Simulation summary

Q: What does TPSS give for SrAu$_2$Al$_2$ (I4/mmm, no. 139)?
A: The calculated bandgap energy is 0.0 eV.

Q: What does HSE06 give for Cs$_2$AgRhCl$_6$ (Fm$\bar{3}$m, no. 225)?
A: The calculated bandgap energy is 2.3 eV.